[r2SCAN+rVV10] LaAlO₃ (amorphous), reaction La-O + NH3 → La-NH2 + H-O of one molecule with one La-O bond, at one 2.33 Å bond picked as typical, with the attacked La bonded to 7 O, and the leaving O to 1 Al and 2 La at angles of 98° and 131° to the bond, before the molecule comes (remark: a learned potential made the glass): Bader effective charge of the La being attacked = 2.15 e, QTAIM charge of the leaving O atom = -1.52 e